Computed values

According to DFT (LDA), SrCoSi (P4/nmm) has a density of states within about 0.4 eV of the Fermi level of 0.651 states/eV per atom.
At the PET-OMAD-S (machine-learned potential) level, a neutral Ge vacancy (next to 3 Si and 1 Sn) in Sn2Si2CGe3 (Cmm2) (32-atom cell, from the pure elements) shows a formation energy of 2.34 eV.
According to DFT-r2SCAN, the (11-20) surface of NiAuSnBi (P3m1) (8.4 Å film) has a surface energy of 0.78 J/m².
According to vdW-DF, the As<sub>V</sub> defect in tetragonal scheelite bismuth vanadate (1 in 4) (remark: doubtful: it includes the strain energy of another functional's geometry) has a substitution energy of 5.81 eV.
At the rVV10 level, N substituting for S (site 2 of 3) in Ta3MoS6Se2 (Imm2) (1 in 12) shows a substitution energy of 1.25 eV.
According to rVV10, a 2D sheet of AsS<sub>2</sub> (C2) (1 layer) has a mean electron effective mass of 0.75 electron masses.
According to LDA (VWN), the Co<sub>3</sub>Zn (110) surface (P4/mmm) (8.9 Å film) has a calculated band gap of 0.00 eV.
At the DFT-r2SCAN level, the GaLa<sub>6</sub>Sn<sub>2</sub> (10-10) surface (P-62m) (21.2 Å film) shows a mean distance to the nearest neighbour of 3.225 Å, a distance between the film's outermost nuclei of 19.85 Å and a shortest distance between two atoms of 3.054 Å.